Computed values

According to DFT (r2SCAN), Se on O's site in monoclinic ZrO2 (P21/c) (on the O site with 3 Zr neighbours at a mean 2.09 Å, net spin 0 μB at charge 0 and 1 μB at charge -1) (remark: one charge would lose its carrier to a band; such values missed their lab check) has a Franck–Condon relaxation energy in charge state 0 after a vertical transition from charge state -1 of 0.57 eV, a Huang-Rhys parameter for charge state 0, from the relaxed geometry of charge state -1 of 11, a 1D effective phonon energy ħΩ, charge 0, 0/-1 CCD of 39 meV and a 1D effective phonon energy ħΩ, charge -1, 0/-1 CCD of 26 meV.
At the DFT (PBEsol) level, Re (rhenium) (P63/mmc, hexagonal) (under [2-1-10] uniaxial tensile stress) (remark: not checked against measurements; in r2SCAN the structure is unstable, or nearly so, even before it's strained; the structure may change to another form before the highest stress; earlier instabilities weren't tested) shows a nominal tensile strain at the stress maximum of 14 %.
According to RPBE//rev-vdW-DF2, O2 dissociation (O2* → 2 O*) on Ir(111) with 7.8 preadsorbed CO per nm² (surface cell area 1.03 nm²) (remark: any barrier to entering the layer is left out) has an E_TS relative to the gas-phase reactant of -0.07 eV.
At the transition-state theory on r2SCAN+rVV10 level, a single Pt adatom at a densely packed step edge of Al(100) (remark: this method missed its lab check on barriers; the prefactor is assumed, and may be tenfold off) shows a Γ_edge per path for hops along the step foot at 25 °C of 0.078 s⁻¹, a Γ_edge per path for hops along the step foot at 100 °C of 43 s⁻¹, a Γ_edge per path for hops along the step foot at 250 °C of 56000 s⁻¹ and a Γ_edge per path for hops along the step foot at 400 °C of 3e+06 s⁻¹.
According to HISS, Co_La in hexagonal lanthana (P-3m1, trigonal) (net magnetization 5 μB (q = +3), 6 μB (q = +2)) (remark: the same atoms are lower as another defect; may be a broken-symmetry spin state; the spin is unsure; such values missed their lab check) has a 0 K emission peak width (FWHM) for capture of a CBM electron by the +3 charge state of 0.48 eV.
At the HSE06-D3//r2SCAN+rVV10 level, F2/Si(111):Cl, with each top-layer Si bonded to a single Cl (coverage 0.87 per nm², reacted: split into 2 × F (on Si), 1 F-F bond opened) (remark: not checked against measurements; other products may be lower) shows an energy change on reactive adsorption of the gas-phase molecule (negative if exothermic) of -5.81 eV.
According to r2SCAN+rVV10 with HSE06 band edges + a hydrogenic model with r2SCAN's band mass, Ti_Bi in rhombohedral bismuth(III) selenide (R-3m, rhombohedral) (under the most favourable growth conditions for the dopant, Δμ_Ti = -2.47 eV and Δμ_Bi = 0 eV relative to the elemental phases) (remark: not checked against measurements) has a ΔE_f(q = 0) with the Fermi energy at the VBM of 0.74 eV.
At the ωB97M-V/SMD//B3LYP-D4 level, the second intermediate in the aqueous cleavage of the Si-Si bond of SiH2(NH2)-SiH3 (a cluster model of silicon-rich nitride) by OH⁻ (3 further explicit waters, etchant at 1 mol/L, associative path; at this point: with the bond broken and a new group on the center) shows an intrinsic atomic orbital (IAO) charge on the Si center of 1.31 e, an IAO charge on the leaving Si of -0.26 e and a WBI(Si–O, new bond) of 0.78.